According to r2SCAN+SOC, a neutral H interstitial in Ta2V3Sn [P63/mmc] (36-atom cell, from the pure elements) (remark: doubtful: it includes the strain energy of another functional's geometry) has a defect formation energy of -0.7 eV.

According to r²SCAN, neutral Va_Mo (site 4 of 4) in Mo3Ta [P4/mmm, No. 123] (Ta-rich limit, 32-atom supercell) has a defect formation energy of 3.5 eV.

At the r²SCAN level, a neutral Mn vacancy (next to 4 Co and 4 Mn) in Mn2CoIn [F-43m] (32-atom cell, from the pure elements) (remark: doubtful: the run may have ended in a false, metastable or unconverged electronic or spin state) shows a defect formation energy of 4.8 eV.

At the r²SCAN level, neutral Va_Al (next to 8 Al and 4 Mo) in Al10CuMo4Ni [Pmmm, No. 47] (32-atom supercell, elemental reference states) shows a defect formation energy of 2.4 eV.

According to mBEEF, neutral Va_V in HfO10V2W [P4, No. 75] (28-atom supercell, elemental reference states) (remark: doubtful: it includes the strain energy of another functional's geometry) has a defect formation energy of 12.0 eV.

At the SCAN level, neutral Va_Zr in GeSi2Ti3Zr3 [P31m, No. 157] (27-atom supercell, elemental reference states) (remark: doubtful: it includes the strain energy of another functional's geometry) shows a defect formation energy of 4.6 eV.

At the PET-MAD-S 1.6 (machine-learned potential) level, neutral Va_Zr (8-fold site) in CSn3Zr5 [P6_3/mcm, No. 193] (36-atom supercell, elemental reference states) shows a defect formation energy of 1.7 eV.

At the MS1 level, neutral Tl_Zr in PbS4Tl2Zr [C2/c, No. 15] (32-atom supercell, elemental reference states) (remark: doubtful: it includes the strain energy of another functional's geometry) shows a defect formation energy of 5.8 eV.

At the GGA-PBEsol level, neutral Hf_Ta (next to 4 Hf, 4 Si and 7 Ta) in HfSi2Ta3 [Fmm2, No. 42] (36-atom supercell, elemental reference states) shows a defect formation energy of -0.3 eV.

At the r2SCAN+SOC level, a neutral H interstitial in Pt5Al [P-62m] (36-atom cell, Al-rich) (remark: doubtful: it includes the strain energy of another functional's geometry) shows a defect formation energy of 0.7 eV.

At the vdW-DF3-opt1 level, neutral Ti_Au in AuInN2Ti4 [P-6m2, No. 187] (32-atom supercell, elemental reference states) (remark: doubtful: it includes the strain energy of another functional's geometry) shows a defect formation energy of 0.7 eV.

At the r2SCAN+D3(BJ)-ATM level, neutral Cs_Na in Cs2NaO4V [P2_1/m, No. 11] (32-atom supercell, elemental reference states) (remark: doubtful: it includes the strain energy of another functional's geometry) shows a defect formation energy of 0.9 eV.